{"compound": "CaNi₃O₄", "space_group": "#223", "method": "r²SCAN+rVV10", "electronic density of states near the Fermi level (within about 0.4 eV) [states/eV per atom]": 0.284}
{"compound": "FeB₂O₄", "space_group": "#15", "system": "neutral B-on-Fe antisite defect (B(Fe)), 28 atoms/cell", "method": "PBEsol", "remark": "not the ground state", "electronic density of states near the Fermi level (within about 0.4 eV) [states/eV per atom]": 0.179, "total magnetization of the cell [μB]": 11, "maximum spin magnetic moment on a single atom [μB]": 3.467}
{"compound": "SrCa₂Zn₂", "space_group": "#127", "method": "r²SCAN+D4", "electronic density of states near the Fermi level (within about 0.4 eV) [states/eV per atom]": 0.725}
{"compound": "2H-niobium disulfide", "system": "As-for-S substitution (As(S)), substituted fraction x = 1/16", "method": "optB88-vdW", "remark": "doubtful: the cells may differ in a second way, such as a distortion that only some of them made, so their differences needn't come from the stated change", "electronic density of states near the Fermi level (within about 0.4 eV) [states/eV per atom]": 0.628}
{"compound": "Ta₂WVS₈", "space_group": "#25", "system": "neutral missing Ta atom (Va(Ta)) (site 2 of 2), 24 atoms/cell", "method": "r²SCAN+D3(BJ)", "electronic density of states near the Fermi level (within about 0.4 eV) [states/eV per atom]": 0.446, "spin polarization P close to the Fermi level [%]": 6.61, "total magnetization of the cell [μB]": 0.452, "maximum spin magnetic moment on a single atom [μB]": 0.485}
{"compound": "Sb₃Te₂", "space_group": "#166", "system": "neutral missing Te atom (v(Te)), 65 atoms/cell", "method": "r2SCAN", "electronic density of states near the Fermi level (within about 0.4 eV) [states/eV per atom]": 0.461}
{"compound": "Zr3AgZn2", "space_group": "P4/mmm", "system": "Hf substituting for Zr (13-fold site), 1 in 12", "method": "optB86b-vdW", "electronic density of states near the Fermi level (within about 0.4 eV) [states/eV per atom]": 0.881}
{"compound": "CoNiP", "space_group": "#129", "method": "PBEsol", "electronic density of states near the Fermi level (within about 0.4 eV) [states/eV per atom]": 0.405}
{"compound": "SrCuNiP2", "space_group": "I-4m2", "method": "PBEsol", "electronic density of states near the Fermi level (within about 0.4 eV) [states/eV per atom]": 0.315}
{"compound": "TaVMn₂Ir₂Al₂", "space_group": "#115", "system": "neutral vanadium-on-Mn antisite defect, 32 atoms/cell", "method": "r2SCAN", "electronic density of states near the Fermi level (within about 0.4 eV) [states/eV per atom]": 0.201, "spin polarization P close to the Fermi level [%]": -53.45, "total magnetization of the cell [μB]": 2.128, "maximum spin magnetic moment on a single atom [μB]": 1.850}
{"compound": "Ca₂Zn₄GeSi₃", "space_group": "#21", "system": "As-for-Si substitution (As(Si)) (5-fold site), substituted fraction x = 1/9", "method": "PBEsol", "electronic density of states near the Fermi level (within about 0.4 eV) [states/eV per atom]": 0.181}
{"compound": "WOBr₂I₂", "space_group": "#12", "system": "S-for-Br substitution (S(Br)), 10% S doping", "method": "r²SCAN+rVV10", "electronic density of states near the Fermi level (within about 0.4 eV) [states/eV per atom]": 0.275}
{"compound": "Ti₅Cu₃Al₂", "space_group": "#156", "system": "neutral Al-on-Ti antisite defect (Al(Ti)) (site 2 of 5), 40 atoms/cell", "method": "r2SCAN", "electronic density of states near the Fermi level (within about 0.4 eV) [states/eV per atom]": 0.730}
{"compound": "Sc4STe5", "space_group": "P-1", "system": "Se substituting for Te (site 1 of 3), 1 in 15", "method": "PBEsol", "electronic density of states near the Fermi level (within about 0.4 eV) [states/eV per atom]": 0.310}
{"compound": "Ga8Al3", "space_group": "C2/m", "method": "LDA", "electronic density of states near the Fermi level (within about 0.4 eV) [states/eV per atom]": 0.404}
{"compound": "Ca₂Pd₃Bi", "space_group": "#166", "method": "r²SCAN+rVV10", "electronic density of states near the Fermi level (within about 0.4 eV) [states/eV per atom]": 0.439}
{"compound": "Fe₁₅Co", "space_group": "#221", "system": "neutral He interstitial defect (Heᵢ), 32 atoms/cell", "method": "r2SCAN", "electronic density of states near the Fermi level (within about 0.4 eV) [states/eV per atom]": 0.630, "spin polarization P close to the Fermi level [%]": -55.65, "total magnetization of the cell [μB]": 82.5, "maximum spin magnetic moment on a single atom [μB]": 2.821}
{"compound": "La8SiSb5", "space_group": "I-4", "system": "neutral La vacancy (3-fold site), 28-atom cell", "method": "r²SCAN+SOC", "electronic density of states near the Fermi level (within about 0.4 eV) [states/eV per atom]": 0.786}
{"compound": "MnFe₂Co₈Ni", "space_group": "#35", "system": "neutral missing Co atom (v(Co)) (next to 8 Co, 2 Fe and 2 Mn), 36 atoms/cell", "method": "PBEsol", "remark": "doubtful", "electronic density of states near the Fermi level (within about 0.4 eV) [states/eV per atom]": 1.355, "spin polarization P close to the Fermi level [%]": -24.59, "total magnetization of the cell [μB]": 49.98, "maximum spin magnetic moment on a single atom [μB]": 2.546}
{"compound": "Sc2Ge", "space_group": "P4/nmm", "system": "Sn substituting for Ge, 1 in 8", "method": "SOGGA", "electronic density of states near the Fermi level (within about 0.4 eV) [states/eV per atom]": 0.921}
{"compound": "Ti₃Co₅B₂", "space_group": "#127", "system": "neutral missing Ti atom (v(Ti)) (8-fold site), 40 atoms/cell", "method": "PBEsol", "electronic density of states near the Fermi level (within about 0.4 eV) [states/eV per atom]": 0.617}
{"compound": "ScIr₂In", "space_group": "#123", "system": "Pd-for-Ir substitution (Pd(Ir)), substituted fraction x = 1/16", "method": "SOGGA11", "electronic density of states near the Fermi level (within about 0.4 eV) [states/eV per atom]": 0.254}
{"compound": "Y₆AsN₂S₂", "space_group": "#12", "method": "r2SCAN", "electronic density of states near the Fermi level (within about 0.4 eV) [states/eV per atom]": 0.365}
{"compound": "RhPtNi₂Ge₂", "space_group": "#99", "system": "Al-for-Ge substitution (Al(Ge)) (next to 4 Ni, 4 Pt and 1 Rh), 12.5% Al doping", "method": "TPSS", "electronic density of states near the Fermi level (within about 0.4 eV) [states/eV per atom]": 0.554}
{"compound": "Ba₂Zn₂GeSn", "space_group": "#187", "system": "Bi-for-Sn substitution (Bi(Sn)), substituted fraction x = 1/4", "method": "HSE12s", "electronic density of states near the Fermi level (within about 0.4 eV) [states/eV per atom]": 0.343}
{"compound": "Ti₂VMo₂", "space_group": "#166", "system": "Hf-for-Ti substitution (Hf(Ti)), substituted fraction x = 1/14", "method": "PBEsol", "electronic density of states near the Fermi level (within about 0.4 eV) [states/eV per atom]": 1.214}
{"compound": "ScRhNiZn", "space_group": "#216", "system": "Fe-for-Ni substitution (Fe(Ni)), substituted fraction x = 1/8", "method": "HSEsol", "electronic density of states near the Fermi level (within about 0.4 eV) [states/eV per atom]": 0.223}
{"compound": "W₃Mo₃RuIr", "space_group": "#146", "method": "r2SCAN", "electronic density of states near the Fermi level (within about 0.4 eV) [states/eV per atom]": 0.960}
{"compound": "ScPtGe", "space_group": "#62", "method": "WC", "electronic density of states near the Fermi level (within about 0.4 eV) [states/eV per atom]": 0.425}
{"compound": "A15 Mo₃Al", "system": "Li-for-Mo substitution (Li(Mo)), substituted fraction x = 1/24", "method": "PBEsol", "electronic density of states near the Fermi level (within about 0.4 eV) [states/eV per atom]": 0.516}
{"compound": "Co₂NiCuAl₄", "space_group": "#38", "system": "neutral missing Cu atom (v(Cu)), 32 atoms/cell", "method": "r2SCAN", "electronic density of states near the Fermi level (within about 0.4 eV) [states/eV per atom]": 0.460}
{"compound": "Ba2InReO6", "space_group": "Fm-3m", "method": "r²SCAN+D3(BJ)", "electronic density of states near the Fermi level (within about 0.4 eV) [states/eV per atom]": 0.327, "spin polarization P close to the Fermi level [%]": 99.99, "maximum spin magnetic moment on a single atom [μB]": 1.118}